{"compound": "NiSi(010) surface step SiFN(CH3)2(ad) → SiN(CH3)2(ad) + F(ad) (Ni/Si-terminated, cell edges b < a < c)", "method": "harmonic transition-state theory on rev-vdW-DF2", "remark": "this method missed its lab check on barriers", "lg(k_fwd/s⁻¹) at 200 °C": 4.0, "lg(k_fwd/s⁻¹) at 300 °C": 5.8, "lg(k_fwd/s⁻¹) at 400 °C": 7.1, "base-10 logarithm of the per-site reverse rate constant in s⁻¹ at 300 °C and unit coverages": 6.4}
{"compound": "Zn/W co-substituted anatase TiO2 with 1 Zn and 1 W on the Ti sublattice per 16 f.u.", "system": "lowest arrangement found, stress-free, space group Pmm2, the ideal anatase cell's axes a ≤ b, single domain at 0 K and fixed strain", "method": "LDA", "remark": "the same calculation in r2SCAN+rVV10 missed its lab check", "effective dielectric constant along the a axis over a ±1 MV/cm field range": 57.5, "field-induced polarization along a at 1 MV/cm [μC cm⁻²]": 5.01, "capacitive energy density at an a-axis electric field of 1 MV/cm [J/cm³]": 2.46}
{"compound": "F-terminated monoclinic HfO2(001) (7.6 bridging F/nm²)", "system": "F atom (bonded to Mo; F-Mo 1.80 Å; one of 2 alike) of intact adsorbed MoF6, coverage 0.95 per nm²", "method": "r2SCAN ΔSCF on r2SCAN+rVV10 geometries", "remark": "not checked against measurements; one of several forms of this termination; the surface is metastable, as it has a lower form; partly dissociated, with a bond stretched by over 18%; at best metastable, as a reacted form is lower; less sure, as electrons probably drifted into a level that the hole pulls down", "F 1s core-level shift (CLS) from the line of F bound to Mo in gas-phase MoF6 [eV]": -1.22, "core-hole screening part of the F 1s CLS relative to F bonded to Mo in an isolated MoF6 molecule [eV]": -1.60}
{"compound": "the reaction SiCH3* → CH3* + Si* on Si/Ti-terminated Ti5Si3(0001)", "method": "r2SCAN+rVV10//rev-vdW-DF2", "remark": "not checked against measurements; run without spin, with rev-vdW-DF2's change with spin added; the program warned about an electronic state", "reaction energy E_rxn, non-interacting separate adsorbates [eV]": -0.60}
{"compound": "reaction AlH3(N(CH3)3)* → AlH3* + N(CH3)3* on Al-terminated θ-CuAl2(001) precovered with 1.1 hfac per nm²", "system": "1.83 nm² cell, hfac: hexafluoroacetylacetonate", "method": "harmonic transition-state theory on RPBE//rev-vdW-DF2", "remark": "the saddle has no imaginary mode on a rigid slab; may be too fast, as any rise to the separated fragments isn't counted", "lg(k_fwd/s⁻¹) at 200 °C": 3.5, "lg(k_fwd/s⁻¹) at 300 °C": 5.2, "lg(k_fwd/s⁻¹) at 400 °C": 6.5, "log10 γ (reaction probability per gas-phase collision with the surface, no blocking by the layer, 300 °C)": -4.6}
{"compound": "amorphous In-Ga-Zn oxide (In:Ga:Zn = 4:1:1)", "system": "12 Zn atoms, defect-free, quenched sample 6", "method": "LAK on r2SCAN geometries", "remark": "such values missed their lab check; a learned potential made the glass", "absolute zinc-67 quadrupolar coupling C_Q averaged over all zinc atoms [MHz]": 20.3, "mean absolute ⁶⁷Zn C_Q of the 9 ZnO4 sites [MHz]": 21.1, "mean absolute ⁶⁷Zn C_Q of the 3 ZnO5 sites [MHz]": 17.6}
{"compound": "gas-phase HfCl4···In(CH3)3 adduct formed prior to ligand exchange to Hf(CH3)Cl3 and In(CH3)2Cl", "system": "singlet", "method": "PW6B95-D3(BJ)//ωB97X-D3(BJ)", "remark": "not checked against measurements", "H − H(separated reactants) at 298 K [kJ mol⁻¹]": -38.3}
{"compound": "amorphous SiO2 surface with OSiMe3 and OH densities of 2.1 and 2.1 nm⁻², respectively", "system": "C atom (in C6H10; bonded to 3 H and C; one of 2 alike) of reacted 3-hexyne (turned into C7H13 (with CH3 from the slab, on Si)), coverage 0.69 per nm²", "method": "r2SCAN+rVV10", "remark": "one small patch, and a learned potential made the glass; the surface is metastable, as it has a lower form; other products may be lower", "internuclear distance of the carbon-hydrogen bond [Å]": 1.09, "d_C-C [Å]": 1.53, "height above the topmost non-hydrogen atom of the adsorbate-free surface [Å]": 0.8}
{"compound": "alpha-quartz GeO2", "space_group": "P3121", "system": "vacancy of Ge, net spin 0 μB at charge -2 and 1 μB at charge -3, in a metastable form at charge -2", "method": "DD-r2SCAN", "remark": "a lower electronic state was found; one charge is never the lowest (negative U); an unsure charge correction; such values missed their lab check", "vertical photoionisation energy for electron release from charge state -3 [eV]": 7.52, "vertical emission energy for radiative hole capture at charge state -3 [eV]": 0.30}
{"compound": "hexagonal lanthanum oxide", "space_group": "P-3m1, #164", "system": "O-site N paired with O-site F, charge -2, at a 6-fold site of O and a 4-fold site of O, C1 symmetry, local vibrational mode: the only one", "method": "r2SCAN", "remark": "its lab check passed, but had no case like this; may lie within the host's longitudinal optical band", "ω_harm [1/cm]": 582, "harmonic frequency calculated in the 70-atom host supercell with one k-point [1/cm]": 591, "harmonic vibrational frequency with the defect's ¹⁴N replaced by ¹⁵N [1/cm]": 568}
{"compound": "amorphous gallium-zinc oxide (2:1 Ga:Zn)", "system": "Ga atom (bonded to 4 O at 1.78 to 1.91 Å), defect-free, quenched sample 7", "method": "LAK on r2SCAN geometries", "remark": "such values missed their lab check; a learned potential made the glass", "gallium-71 quadrupolar coupling C_Q [MHz]": 20.8}
{"compound": "silver", "space_group": "Fm-3m, #225", "system": "Bi diffusion via vacancies, on Ag's site, paired with a vacancy of Ag", "method": "optB86b-vdW on r2SCAN geometries", "remark": "the same calculation in r2SCAN missed its lab check on differences between solutes", "diffusion activation energy at the equilibrium vacancy concentration [eV]": 1.39, "extrinsic diffusion activation energy (fixed vacancy concentration) [eV]": 0.44}
{"compound": "monoclinic zirconia", "space_group": "P21/c, #14", "system": "Zr-site La, charge +2, spin 3/2, about C1 symmetry, nucleus: O with 1 O at 2.10 Å and 4 Zr at 2.22 to 2.45 Å, 8.09 Å from the atom with the most spin", "method": "r2SCAN on HSE06 geometries", "remark": "a lower, rearranged state exists; in a test radical the isotropic part was over 25% off the all-electron value", "¹⁷O A_iso [MHz]": -30.4, "anisotropic ¹⁷O hyperfine coupling constant b (A∥ = a + 2b) [MHz]": -23.1}
{"compound": "oxidative attack of ClO⁻ on the Ge–H bond of the germanium model cluster Ge(GeH3)3-H in water", "system": "3 further explicit waters, etchant at 1 mol/L, one-step oxidation", "method": "ωB97M-V/SMD//B3LYP-D4", "remark": "this method missed its lab check; the change with temperature is unreliable; B3LYP-D4 and ωB97M-V disagree, so the saddle may be misplaced; only the oxidant's O transfer was searched, and its Cl transfer may be much faster; ωB97M-V's barriers for Ge and SiGe are far above those from measured etch rates", "Gibbs free energy of activation ΔG‡ at 80 °C for the greatest climb from the reactants or any previously reached minimum [kJ mol⁻¹]": 117.6, "log10 of the reaction rate per bond in 1/s from the Eyring equation at 80 °C with 1 M etchant": -4.5}
{"compound": "zinc-blende gallium arsenide", "system": "Ga-site Cu, net spin 1 μB at charge -1 and 0 μB at charge -2", "method": "r2SCAN + one-dimensional multiphonon theory with HSE06 coupling", "remark": "from an extrapolated curve; other routes probably dominate; such values missed their lab check badly, and real capture can be far faster", "σp(T = 300 K) for direct multiphonon capture of a hole at a defect of charge -2 [cm²]": 2.8e-19}
{"compound": "α-germanium", "system": "O interstitial paired with a substitutional S impurity, at the measured lattice, charge +1, spin 1/2, about C1 symmetry, nucleus: Ge with 4 Ge at 2.44 to 2.45 Å, 3.92 Å from the atom with the most spin", "method": "PBEsol on HSE06 geometries", "spin-up minus spin-down electron count in the atom's Voronoi cell [electrons]": 0.028}
{"compound": "bilayer of a-Al2O3 on top of a-InGaZn4O7", "system": "added S atom (bonded to 3 O at 1.47 to 1.59 Å; 0.9 Å into the amorphous Al2O3 from the interface) at an O vacancy with added S (charge +6; 0.9 Å into the amorphous Al2O3 from the interface) in a stack", "method": "PBEsol ΔSCF on HSE06 geometries", "remark": "atoms' shifts narrowly missed their lab check; one small model of the interface; includes a wider rearrangement of the stack; an unsure alignment; atoms move off their sites; the passivant doesn't stay bonded at the defect", "core-level S 2p3/2 binding energy (on a scale that puts the mean O 1s line of the amorphous Al2O3 at 531 eV, calibrated to one measured line of each element) [eV]": 168.56}
{"compound": "rhombohedral perovskite lanthanum aluminate", "system": "Al vacancy paired with Al-site Si, charge -2", "method": "r2SCAN", "remark": "such values missed their lab check", "initial-state chemical shift of the oxygen 1s binding energy for one atom 0.3 Å from the centre of the defect, referenced to the perfect lattice [eV]": -0.39, "initial-state chemical shift of the O 1s binding energy with respect to the defect-free host, averaged over 2 atoms located 2.6 Å from the center of the defect [eV]": 0.15, "initial-state O 1s core-level binding energy shift relative to the pristine crystal, averaged over 2 atoms at 2.7 Å from the defect center (lower value of 2 inequivalent site types at that distance) [eV]": -0.90, "average initial-state O 1s core-level shift (CLS, binding-energy scale) from pristine bulk for 2 atoms in the shell 2.7 Å from the defect center, higher in value of the shell's 2 environments [eV]": 0.17, "initial-state chemical shift of the O 1s binding energy with respect to the defect-free host, averaged over 2 atoms located 2.9 Å from the center of the defect [eV]": -0.89, "initial-state chemical shift of the oxygen 1s binding energy for one atom 3.7 Å from the centre of the defect, referenced to the perfect lattice [eV]": 0.30}
{"compound": "the gas-phase protolysis Rh(EtCp)(cod) + HI → Rh(cod)I + EtCpH", "system": "EtCpH: 1-ethylcyclopentadiene, cod: 1,5-cyclooctadiene", "method": "r2SCAN-D4//ωB97X-D3(BJ)", "remark": "the same calculation in ωB97M-V missed its lab check on transition metals' reaction enthalpies", "reaction enthalpy ΔHr (298 K) [kJ mol⁻¹]": 52.1}
{"compound": "interstitial H near the Ge(110)/GeO2 interface", "system": "0.9 Å into the amorphous GeO2 from interface 2, bonded to 1 O at charge +1, bonded to 1 O at charge -1", "method": "HISS", "remark": "one site in one model; a metastable level in HSE06; the H stays a proton, with its electrons on the stack's own atoms; the same calculation in HSE06 missed its lab check", "Et − Ev (+1/0), Ge [eV]": 0.92}
{"compound": "w-aluminum nitride", "system": "Al-site Sc paired with Al-site Ca, charge -1, atom: Sc with 5 N at 2.00 to 2.89 Å, part of the defect", "method": "PBEsol ΔSCF on r2SCAN geometries", "remark": "such values missed their lab check, which had only other elements", "Sc 2p core-level binding energy shift relative to substitutional Sc on the Al site in charge state 0 [eV]": -0.74}
{"compound": "NbI5 adsorbed on the N(CH3)2-precovered Si-terminated NbSi2(10-12) surface (3.3 N(CH3)2/nm²)", "system": "1.53 nm² cell", "method": "optB88-vdW//rev-vdW-DF2", "remark": "the same calculation in rev-vdW-DF2 missed its lab check on clean surfaces; an adsorbed state may be short-lived; it may split as it lands; the search may have missed a lower arrangement of the layer", "adsorption energy difference from the bare surface (positive if weaker) [eV]": 0.74}
{"compound": "monolayer NbOClI of NbOI2 type, Cl-top and I-bottom", "system": "relaxed from a polar start", "method": "HSE06 on r2SCAN+rVV10 geometries", "remark": "not checked against measurements", "calculated bandgap [eV]": 1.7}
{"compound": "amorphous indium-gallium oxide (1:5 In:Ga)", "system": "O atom (bonded to 2 In and 2 Ga at 1.84 to 2.52 Å), defect-free, quenched sample 3", "method": "LAK on r2SCAN geometries", "remark": "such values missed their lab check; a learned potential made the glass", "¹⁷O quadrupole coupling C_Q (eQV_zz/h) [MHz]": 3.28}
{"compound": "hydroxylated wurtzite ZnO(0001), with 5.6 bridging OH per nm²", "system": "Sn atom (in C3H9O3Sn; bonded to 3 O, and to 2 O of the surface) of the adsorbed product of the step O-H* + Sn(OMe)4 → O-Sn(OMe)3* + MeOH, coverage 0.92 per nm²", "method": "r2SCAN ΔSCF on r2SCAN+rVV10 geometries", "remark": "its lab check passed, but had no case like this; the slab has an unscreened polarization field; the slab's own field lowers the top's lines by roughly 0.2 eV against the substrate's; its calibration, in a metal, may not carry over; the product may have lower forms", "BE(Sn 3d5/2) relative to E_vac of the surface prior to adsorption (single-line experimental calibration) [eV]": 489.66}
{"compound": "one Sc atom on a free-standing GaS monolayer missing one S atom from its upper face", "method": "RPBE on r2SCAN+rVV10 geometries", "remark": "the same calculation in r2SCAN+rVV10 missed its lab check; a lower state that displaces an atom of the sheet isn't counted", "adsorption energy at the most stable site, relative to the isolated atom (positive = bound) [eV]": 3.02, "energy relative to an adatom on the pristine sheet at its deepest site [eV]": -2.23}
{"compound": "vacuum-separated Hf0.5Zr0.5O2 (100) slab containing 6 cation planes and constructed from the antipolar orthorhombic structure (space group Pbca)", "system": "indexed on a 10.0 × 5.2 × 5.1 Å cell, Hf and Zr in alternate planes, with 1 × (O added as a peroxide) on each face per 27 Å² cell", "method": "LDA on r2SCAN+rVV10 geometries", "remark": "not checked against measurements", "specific surface energy (mean of both faces, relative to the crystal and free O2 at 0 K) [J/m2]": 2.0, "relative energy ΔE taking the bulk m-phase (P21/c) and isolated O2 at 0 K as zero [meV per cation]": 588.7, "relative energy of the parent bulk polymorph, referenced to bulk monoclinic P21/c [meV per cation]": 26.8, "abs(E_vac(top face) − E_vac(bottom face)) [eV]": 0.00}
{"compound": "bare RuAl(110)", "system": "ordered monolayer of the phosphonic acid C4H11O3P (R-PO(OH)2 → RPO3* + H2, R = butyl), 3.19 molecules per nm², 2 per cell", "method": "BEEF-vdW on rev-vdW-DF2 geometries", "remark": "this kind of calculation missed its lab check; r2SCAN+rVV10's magnetism here may be an artefact; such changes were mostly too negative; the molecules pull a cation off the surface, and may etch it", "ΔΦ [eV]": -1.29}
{"compound": "atomic H adsorbed on Al-terminated γ-TiAl(110) precovered with 4.4 N(CH3)2 per nm²", "system": "1.37 nm² cell", "method": "rev-vdW-DF2", "net QTAIM charge on the adsorbate [e]": -0.77, "work function change upon adsorption, ΔΦ [eV]": 0.01, "highest harmonic wavenumber of the adsorbate [1/cm]": 1249}
{"compound": "zinc-blende indium phosphide", "space_group": "F-43m, #216", "system": "In-site Ta, net spin 1 μB at charge +1 and 2 μB at charge 0", "method": "DD-r2SCAN", "remark": "such values missed their lab check", "emission linewidth at 0 K for electron capture by the +1 charge state [eV]": 0.13, "0 K emission peak width (FWHM) for capture of a VBM hole by the 0 charge state [eV]": 0.13}
{"compound": "amorphous In-Ga-Zn oxide (In:Ga:Zn = 3:2:1)", "system": "In atom (with a share of the trapped electrons; neighbours O at 2.21, 2.26, 2.34 and 2.54 Å; nearest metal Ga at 3.19 Å; 1.75 Å from the defect) at an O vacancy (charge 0; the missing O was bonded to 1 In, 1 Ga and 1 Zn; nearest metals In at 1.8 Å, Ga at 2.5 Å, Zn at 2.6 Å, Zn at 2.7 Å and In at 3.3 Å)", "method": "r2SCAN", "remark": "not checked against measurements; a learned potential made the glass; it may ionize in a larger cell; with the core hole its sign may differ", "initial-state ΔBE(In 1s) vs. the In mean in the defect-free film [eV]": 0.16, "initial-state In 1s core-level binding energy shift relative to the same atom in the defect-free structure [eV]": -0.09}
{"compound": "gaseous AlMe2(OPh)", "system": "name: dimethyl(phenoxo)aluminium", "method": "G0W0@ωB97X-D3(BJ)//ωB97X-D3(BJ)", "remark": "not checked against measurements", "BE of occupied level 20 (levels counted from the highest, degeneracies grouped) [eV]": 23.2, "BE of occupied level 21 (levels counted from the highest, degeneracies grouped) [eV]": 26.1, "BE of occupied level 22 (levels counted from the highest, degeneracies grouped) [eV]": 30.9}